First-principles data

Formula	Symmetry	Case	Method	Remark	Isotropic hyperfine constant a(²⁹Si) [MHz]	Axial component b of the ²⁹Si hyperfine tensor (A∥ = a + 2b) [MHz]
diamond cubic silicon	Fd3̄m, No. 227	nearest-neighbor Al_Si–Al_Si pair, charge -1, spin 1/2, about D3d symmetry, nucleus: Si with 4 Si at 2.34 to 2.36 Å, 3.89 Å from the atom with the most spin, mean of 12 alike	PBEsol on HSE06 geometries	the isotropic part lacks core polarization	0.81	0.17